Computed values

| compound | space group | case | method | strain energy per atom [meV atom⁻¹] | uniaxial stress (tension positive) [GPa] |
|---|---|---|---|---|---|
| orthorhombic PbSi5 | Fmm2 | -1% uniaxial strain along [100] | SevenNet-0 (machine-learned potential) | 0.502 | -0.628 |